Mo3Ti3Ge2Si(10-10) slab (space group P-62m, No. 189), film 18.1 angstroms in thickness
functional: LDA
vacuum work function: 4.45 eV

Zn3La2Mg3(11-20) slab (space group R3m, No. 160), film 7.5 angstroms in thickness
functional: PBEsol
vacuum work function: 3.48 eV